First-principles data

Crystal & Space group & System & Theory & Result & experimental value \\
\hline
YSc2N3 & P-3m1 & - & the study of doping limits (r2SCAN, against HSE06's band edges) & n-type Fermi-level pinning position below the conduction band edge -2.11 eV; p-type doping limit relative to the valence band maximum 0.01 eV; doping limit (lesser of n-type and p-type) -2.11 eV & - \\
trigonal Al1 C1 N1 Si1 & P3m1 & - & hybrid DFT (HSE06) & computed smallest direct gap 4.90 eV & - \\
B20 RhGe & - & (110) surface plane & DFT (r2SCAN) & workfunction 4.92 eV & - \\
triclinic Pb15 Rh1 Te24 & P1 & - & r2SCAN+rVV10 & computed band gap 0.00 eV & - \\
hexagonal N2 Si1 Ti4 & P6$_3$/mmc & (10$\bar{1}$1) surface plane, slab: large & RPBE & DFT (RPBE) adsorption energy for H* -1.06 eV & - \\
tetragonal As1 Ba1 F1 Zn1 & P4/nmm & - & DFT (r2SCAN) & enthalpy of formation -2.12 eV/atom & - \\
rocksalt MgO & - & Li$_\text{i}$ center & the study of a defect (r2SCAN, against HSE06's band edges) & defect formation energy at mid-gap under the most favorable growth conditions 2.06 eV; interstitial E$_f$ at E$_F$ = E$_g$/2 (elemental chemical potential) 2.03 eV & - \\
monoclinic Ag2 Ge1 Hg1 S4 & Pc & - & hybrid DFT (HSE06) & computed band gap 1.58 eV & - \\
orthorhombic B1 La1 Ni2 Pt1 & Imma & - & r2SCAN, with faces that a learned potential relaxed and DFT didn't & 5 nm particle formation energy from slabs optimized with a machine learning potential rather than DFT -0.447 eV/atom & - \\
monoclinic Ge4 Ni3 Rh1 & P2$_1$/m & (102) surface plane, no spin & RPBE & workfunction 4.66 eV & - \\
orthorhombic Ba1 Br3 Cu1 & Pnma & - & r2SCAN+rVV10 & V/N 28.7 A^3/atom & - \\
orthorhombic Li1 O3 Ta1 & Pnma & - & DFT (r2SCAN) & modulus of rigidity 77 GPa; Young's modulus (Y) 179 GPa & Li1 O3 Ta1 (R3c): Young's modulus = 200 GPa (approximate value); Li1 O3 Ta1 (trigonal, R3c): shear modulus = 92.02 GPa (298 K, Hill average of single-crystal elastic constants) \\
Ga4GeSi3O14 & P1 & no spin & DFT (r2SCAN) & V/N 11.3 A^3/atom & - \\
hexagonal Mo3 Te3 Tl1 & P6$_3$/m & (10$\bar{1}$0) surface plane & r2SCAN+rVV10 & workfunction 3.84 eV & - \\
rhombohedral Cr1 O3 V1 & R3c & (01$\bar{1}$2) surface plane & r2SCAN+U+rVV10 & surface energy 1.76 J/m2 & - \\
La4Ni3Ge & Pmm2 & - & DFT (r2SCAN) & computed band gap 0.00 eV & - \\